compound & system & functional & remark & result \\
\hline
fluorinated α-Al2O3(0001), with 15.3 F per nm² & ligand transfer F* + SiCl3(CH3) → Cl* + SiFCl2(CH3), which hands Cl to a top Al atom (originally bonded to 3 O and 3 F), 1.37 nm² cell & rev-vdW-DF2//r2SCAN+rVV10 & r2SCAN+rVV10 missed its lab check on barriers; a higher saddle may lie on the way; a surface atom is also pulled from its site & activation barrier (from the adsorbed state) 2.74 eV; transition-state energy (relative to the separated reactants) 2.46 eV; reverse barrier (from the adsorbed products) 0.93 eV; overall barrier (largest rise from any state to a later one, desorption included) 2.74 eV \\
Si(100)-(2×1), with one H on each dimer atom & reaction Si-H* + HfCl4 → Si-HfCl3* + HCl, 1.18 nm² cell & HSE06-D3(BJ)//r2SCAN+rVV10 & r2SCAN+rVV10 missed its lab check on barriers & activation barrier (from the adsorbed state) 1.63 eV; transition-state energy (relative to the separated reactants) 0.94 eV \\
amorphous SiO$_2$ network & reaction Si-O + NH3 → Si-NH2 + H-O of one molecule with one Si-O bond, for one representative 1.61 Å Si–O bond, attacked Si coordinated by 4 O, leaving O by 2 Si, Si–O–Si angle 158° & rev-vdW-DF2 on r2SCAN+rVV10 geometries & barely checked against measurements; a learned potential made the glass; other bonds change too; probably about 0.2 eV too low, to judge by coupled cluster on molecules; includes the molecule's move from another atom, where it may react more easily & activation barrier (from the molecule's lowest state beside the bond) 2.21 eV \\
β-Si3N4(0001) with 6.0 Cl and 6.0 NH per nm² & reaction Cl* + aniline → NHPh* + HCl, 1.50 nm² cell & optB88-vdW//r2SCAN+rVV10 & r2SCAN+rVV10 missed its lab check on barriers & activation barrier (from the adsorbed state) 1.69 eV; transition-state energy (relative to the separated reactants) 1.18 eV \\
bare ruthenium(0001) & reaction toluidine → C7H8N* + H* (by C-H scission; toluidine = p-toluidine), 1.01 nm² supercell & RPBE//r2SCAN+rVV10 & r2SCAN+rVV10 missed its lab check on barriers & activation barrier (from the adsorbed state) 0.92 eV; transition-state energy (relative to the separated reactants) 0.15 eV \\
bare TiN(100) & reaction GaMe3 → C3H8Ga* + H* (by C-H scission, on the surface's metal atoms; GaMe3 = trimethylgallium), 1.16 nm² cell & optB88-vdW//r2SCAN+rVV10 & r2SCAN+rVV10 missed its lab check on barriers & activation barrier (from the adsorbed state) 1.83 eV; transition-state energy (relative to the separated reactants) 0.51 eV \\
otherwise H-saturated Si(001)(2×1) & reaction SiHCl3(g) → SiHCl2* + Cl* (dissociative adsorption; SiHCl2 goes to the Ge atom and Cl to the Si atom) at the two atoms of one dimer (bare Si and bare Ge), 2.36 nm² surface cell & r2SCAN+rVV10 & this method missed its lab check on barriers & activation barrier (from the adsorbed state) 0.23 eV; transition-state energy (relative to the separated reactants) -0.17 eV; reverse barrier 2.02 eV; overall barrier (largest rise from any state to a later one) 0.23 eV \\
bare copper(111) & reaction Ru(EtCp)2 → C14H17Ru* + H* (by C-H scission; Ru(EtCp)2 = bis(ethylcyclopentadienyl)ruthenium), 0.88 nm² supercell & rev-vdW-DF2//r2SCAN+rVV10 & r2SCAN+rVV10 missed its lab check on barriers; crowded by its periodic images & activation barrier (from the adsorbed state) 1.22 eV; transition-state energy (relative to the separated reactants) 0.34 eV \\